K2TcI2Br4 (No. 12) | r2SCAN+rVV10 | energy separation to the next valence band of the same spin: 0.00 eV
SrCu2GeS4 (No. 5) | r²SCAN | electric field gradient Vzz at Sr: 2.82 ×10²¹ V/m² | quadrupole asymmetry parameter for strontium: 1 | modulus of the strontium nuclear quadrupole coupling e²Qq/h: 20.8 MHz | highest Sr NQR frequency: 3.17 MHz | electric field gradient Vzz at Cu: 8.61 ×10²¹ V/m² | quadrupole asymmetry parameter for copper: 0.64
CaTiIrO6 (No. 163) | r²SCAN | density: 5.49 g/cm3
Pd2Cu5Zn (No. 55) | r²SCAN | computed bandgap energy: 0.0 eV
Cs2ReF7 (No. 15) | r²SCAN | average volume per atom: 19 Å^3/atom
Ba4In5Bi6 (Cmc21) | r2SCAN+rVV10 | number of electrons in occupied 5p states per Ba atom: 6.0 | occupied Ba 5p band centre relative to EF: -14.43 eV | number of electrons in occupied 5s states per In atom: 1.5 | occupied In 5s band centre relative to EF: -5.04 eV | number of electrons in occupied 5p states per In atom: 1.9 | number of electrons in occupied 6s states per Bi atom: 1.8
Pd8Ge2S (C2/m) | r²SCAN | L* value: 77 | a*: 1 | CIELAB b*: 4 | C*ab: 4
BaPt5Si2 (No. 71) | r²SCAN | L* value: 78 | a*: 0.00 | CIELAB b*: 4 | C*ab: 4
K3Pu(BO3)2 (No. 12) | r²SCAN | formation energy per atom: -2.6 eV/atom
SrIr2 (P63/mmc) | r²SCAN | ε2 at 3 eV excluding the intraband (Drude) term: 13 | ε2 at 5 eV excluding the intraband (Drude) term: 6.6
AgSbTe (No. 12) | r2SCAN+rVV10 | ε1 at 633 nm: 15 | imaginary dielectric function ε2(633 nm): 21
IrAu3Zn4 (No. 123) | r²SCAN | formation energy per atom: -0.2 eV/atom
Pd2VAl (No. 123) | r²SCAN | avg. Im ε_inter for λ from 800 to 2500 nm: 31
BaRh2(SeO3)4 (P2/c) | r²SCAN | number of electrons in occupied 2p states per O atom: 4.8 | occupied O 2p band center relative to the valence band maximum: -3.94 eV
Cr2Ni6Pt (No. 12) | r²SCAN | number of electrons in occupied 3d states per Cr atom: 5.1 | occupied Cr 3d band centre relative to EF: -2.28 eV | number of electrons in occupied 3d states per Ni atom: 8.8 | occupied Ni 3d band centre relative to EF: -1.95 eV | number of electrons in occupied 5d states per Pt atom: 9.0 | occupied Pt 5d band centre relative to EF: -4.18 eV
BiCl (C2/m) | r2SCAN+rVV10 shifted to the HSE06 gap | computed absorption threshold measured from the band-gap energy: 0.10 eV | direct-transition absorption onset at α = 10 × 10⁴ cm⁻¹: 2.04 eV | ideal solar cell efficiency for a 0.5 μm thick absorber with direct absorption only: 28.3 %
BaSr2(AsO4)2 (No. 166) | HSE | computed bandgap energy: 6.1 eV
OsPS (No. 14) | r2SCAN shifted to the HSE06 gap | static index of refraction (electronic only): 3.68 | optical permittivity ε_opt: 13.6 | n(589 nm): 4.58 | optical birefringence (λ → ∞): 0.097 | Δn(589 nm): 0.949 | direct-transition absorption onset at α = 1 × 10⁴ cm⁻¹: 2.05 eV
C3H9NOSi (No. 14) | r2SCAN+rVV10 shifted to the HSE06 gap | direct-transition absorption onset at α = 1 × 10⁴ cm⁻¹: 5.86 eV | computed absorption threshold measured from the band-gap energy: 0.03 eV | direct-transition absorption onset at α = 10 × 10⁴ cm⁻¹: 5.95 eV | α_direct at λ = 589 nm: 0.00 per μm | ideal solar cell efficiency for a 0.5 μm thick absorber with direct absorption only: 0.0 %
Cs2Rb3TlF6 (No. 12) | r2SCAN shifted to the HSE06 gap | direct-transition absorption onset at α = 1 × 10⁴ cm⁻¹: 5.59 eV | computed absorption threshold measured from the band-gap energy: 0.01 eV | direct-transition absorption onset at α = 10 × 10⁴ cm⁻¹: 5.61 eV | α_direct at λ = 589 nm: 0.00 per μm | ideal solar cell efficiency for a 0.5 μm thick absorber with direct absorption only: 0.0 %
CoP4O12 (No. 4) | HSE | maximum magnitude of the atomic-sphere moment μ(Co): 3.16 Bohr magnetons | maximum magnitude of the atomic-sphere moment μ(O): 0.45 Bohr magnetons
AgUF6 (R-3) | r2SCAN+U | ab-plane effective electron mass: 7.6 m_e | electron m* (∥ c): 5.6 m_e
SrCu2AlS4 (I-42m) | r²SCAN | number of electrons in occupied 3d states per Cu atom: 9.6 | occupied Cu 3d band centre relative to EF: -2.28 eV | number of electrons in occupied 3p states per Al atom: 1.6 | number of electrons in occupied 3p states per S atom: 5.0 | occupied S 3p band centre relative to EF: -3.31 eV
Cs2RuI2F4 (C2/m) | r2SCAN+rVV10 | effective hole mass 23° away from the [101] direction: 1.5 m_e | effective hole mass parallel to b: 1.7 m_e | effective hole mass 5° away from the [10−1] direction: 8.0 m_e